First-principles data

Gd on Sr's site in Aurivillius-phase SrBi2Ta2O9 [Cmc21] was studied in DD-RSH-CAM (remark: a further charge may be stable; this method missed its lab check), where its highest stable charge equals 1 e and its lowest stable charge equals 0.00 e.

Within r2SCAN+rVV10 with HSE06 band edges, Na on Cd's site in zinc-blende CdTe [F-43m] (remark: a further charge may be stable; this method missed its lab check) is found to have a highest stable charge of 0.00 e and a lowest stable charge of -1 e.

Within hybrid DFT (HSE06), a Zn-for-Al substitution (ZnAl) in AlInP<sub>2</sub> [P-4m2, tetragonal] (remark: not checked against measurements) is found to have a highest stable charge of 0.00 e and a lowest stable charge of -1 e.

An interstitial Co atom (Co<sub>i</sub>) in Al<sub>8</sub>SbAs<sub>7</sub> [F-43m, cubic] (an ordered alloy) was studied in r2SCAN with HSE06 band edges (remark: a lower state may be missing; a further charge may be stable), where its highest stable charge equals 1 e and its lowest stable charge equals 0.00 e.

An interstitial Al atom (Al<sub>i</sub>) in ZnMgSe<sub>2</sub> [P-4m2, tetragonal] (an ordered alloy) was studied in DD-RSH-CAM (remark: a lower state may be missing; this method missed its lab check), where its highest stable charge equals 3 e and its lowest stable charge equals -1 e.

Au on Ge's site in Ge4SeS3 [P-1] (an ordered alloy, on the 2i site with 2 S + 1 Se neighbours at a mean 2.48 Å) was studied in hybrid DFT (HSE06) (remark: a charge may not be stable), where its highest stable charge equals 1 e.

A Ba-for-Mg substitution (BaMg) in Zn<sub>7</sub>MgSe<sub>8</sub> [F-43m, cubic] (an ordered alloy) was studied in DD-RSH-CAM (remark: a charge may not be stable), where its highest stable charge equals 2 e.

Within hybrid DFT (HSE06), a C-for-Zn substitution (CZn) in Zn<sub>3</sub>MgSe<sub>4</sub> [P-43m, cubic] (an ordered alloy) (remark: a further charge may be stable) is found to have a highest stable charge of 2 e.